Calculated properties

zinc-blende InSb, Au interstitial defect (Au(i)) by r2SCAN+rVV10 → Bader charge of the Au atom in charge state +1 -0.48 e
bare Cu2O(111), Si atom (in Cl4Si2; bonded to 2 Cl and Si, and to O of the surface; one of 2 alike) of reacted Si2Cl6 (split into Cl4Si2 (on Cu and O) and 2 × Cl (on Cu)), coverage 0.81 per nm² by r2SCAN ΔSCF on r2SCAN+rVV10 geometries (remark: not checked against measurements; another termination may be more stable; the surface is metastable, as it has a lower form; other products may be lower) → initial-state Si 2p3/2 CLS vs. Si with 3 Cl and one Si as nearest neighbors in Si2Cl6 vapor -0.49 eV
amorphous Ga2O3, O atom (bonded to 3 Ga at 1.82 to 1.93 Å) (the 2nd highest in coupling of 3 such), defect-free quenched configuration #5 by r²SCAN (remark: such values missed their lab check; a learned potential made the glass) → ¹⁷O QCC (C_Q) 5.36 MHz, EFG asymmetry parameter η 0.67
the aqueous cleavage of the Hf-O bond of Hf(OH)3-OHf(OH)3 (a cluster model of HfO2) by HF with H3O⁺, 3 further explicit waters, etchant at 1 mol/L, its parts already together, an alternative to the lowest path found, a path on which the metal first binds the new group by LC-ωPBE-D3(BJ)/SMD//B3LYP-D4 (remark: this method missed its lab check; the metal has fewer neighbors than in many solids, so may react far more easily than its film; the metal may hold too few waters; ωB97M-V's barriers on metals are below measured ones; forms with a further bridge, which can be much lower, were left out) → Gibbs free energy barrier at 25 °C (largest rise from the reactants or any preceding minimum) 55.2 kJ mol⁻¹
N2 on Ru(0001) with 1.3 cod nm⁻² preadsorbed, 1.59 nm² cell, cod: 1,5-cyclooctadiene by r2SCAN+rVV10//rev-vdW-DF2 (remark: the same calculation in rev-vdW-DF2 missed its lab check on clean surfaces) → ΔE_ads (negative for stable adsorption) -0.86 eV
gas-phase reaction e⁻ + WOCl4·THF → [WCl4·THF]⁺ + O + 2 e⁻, thf: tetrahydrofuran by ωB97M-V//ωB97X-D3(BJ) (remark: not checked against measurements) → thermochemical threshold Eth(0 K) 13.06 eV
O2* dissociation to 2 O* on the Rh(211) surface covered with 1.7 EtCp per nm², supercell area of 1.78 nm² by r2SCAN+rVV10//rev-vdW-DF2 (remark: not checked against measurements; it may split as it lands; the slab's lower magnetic state isn't used) → reaction energy for separately adsorbed reactants and products -2.77 eV
an extra Rh atom in amorphous TeO2, charge +2, mean over cells' lowest sites by r²SCAN (remark: this method missed its lab check; a learned potential made the glass) → nearest-neighbor distance of Rh 2.01 Å
Si–O bond scission in Si(CH3)2(OH)–OSiH3 (low-k SiCOH cluster model) by H3PO4 together with H3O⁺ in water, adduct-free direct pathway, 1 M etchant as a preformed complex, 3 added explicit waters by ωB97M-V/SMD//B3LYP-D4 (remark: this method missed its lab check) → Gibbs free energy barrier at 25 °C (largest rise from the reactants or any preceding minimum) 88.0 kJ mol⁻¹, log10 of the Eyring rate constant per bond (s⁻¹) at 25 °C and 1 M preassociated etchant -2.6
hydrolysis of the Ge–Si bond in the SiGe cluster model Ge(SiH3)(OH)2-SiH3 by H2O in aqueous solution, model with 4 extra explicit waters, reacting associatively in pure water by PBE0-D3(BJ)/SMD//B3LYP-D4 (remark: this method missed its lab check; in ωB97M-V/SMD it lies below a neighboring minimum, so is no barrier from that side) → first transition-state Gibbs energy referenced to infinitely separated reactants (germanium–oxygen bond formation and 2 hydrogen transfers, 25 °C) 79.4 kJ mol⁻¹
slab of Si0.5Ge0.5(100)-(2×1) with one Cl at each end of every surface dimer, one impact of a neutral 50 eV Ar atom, incident at 75° from the normal, on a line that passes 1.85 Å from Cl 1.9 Å above the top and 1.08 Å from Cl 2.0 Å above the top, slab at 0 K by r2SCAN molecular dynamics (remark: one trajectory, not a mean) → largest depth attained by Ar along the inward normal from the uppermost host atom (negative above it) -2.85 Å, minimum projectile–Cl separation during the impact 1.87 Å, highest single-atom silicon recoil energy in the target 0.87 eV, highest single-atom germanium recoil energy in the target 1.28 eV, highest single-atom chlorine recoil energy in the target 3.53 eV
theta-Al2O3, N–vacancy complex (N(O)–V(Al)), charge -3, spin 1/2, on the Al site with 4 O at a mean 1.77 Å and the O site with 3 Al at a mean 1.83 Å, about Cs symmetry, nucleus: Al with 6 O at 1.84 to 1.97 Å, part of the defect, 3.87 Å from the atom with the most spin by HSE (remark: the isotropic part lacks core polarization) → aluminum-27 A-tensor principal value closest to zero -0.46 MHz, intermediate-magnitude principal value of the ²⁷Al hyperfine tensor -0.47 MHz, aluminum-27 A-tensor principal value with the largest magnitude 0.70 MHz